Task: estimate the r2SCAN result for hexagonal AuZn15 (P-6m2, No. 187).
Answer: states at the Fermi level per eV per atom of its element (Au 5d) 0.033 and states at the Fermi level per eV per atom of its element (Zn 3d) 0.004

Q: What does r2SCAN give for orthorhombic WRu2Ir (Amm2, No. 38)?
A: The states at the Fermi level per eV per atom of its element (W 5d) is 0.31, the states at the Fermi level per eV per atom of its element (Ru 4d) is 0.75 and the states at the Fermi level per eV per atom of its element (Ir 5d) is 0.43.

Task: estimate the r2SCAN result for orthorhombic Mg5Ga6 (Cmmm, No. 65).
Answer: states at the Fermi level per eV per atom of its element (Ga 4s) 0.028 and states at the Fermi level per eV per atom of its element (Ga 4p) 0.38

Q: What does r2SCAN give for tetragonal LaRuRhAs2 (I-4m2, No. 119)?
A: The states at the Fermi level per eV per atom of its element (La 5d) is 0.63, the states at the Fermi level per eV per atom of its element (La 4f) is 0.11, the states at the Fermi level per eV per atom of its element (Ru 4d) is 0.47, the states at the Fermi level per eV per atom of its element (Rh 4d) is 0.29, the states at the Fermi level per eV per atom of its element (As 4s) is 0.031 and the states at the Fermi level per eV per atom of its element (As 4p) is 0.20.